Computed values

| formula | space group | case | functional | average distance from As to its 5 nearest neighbors [Å] |
|---|---|---|---|---|
| Mg3Sb2As2P2 | Cmm2, orthorhombic | superlattice with a 1 + 1 repeat | r2SCAN | 2.736 |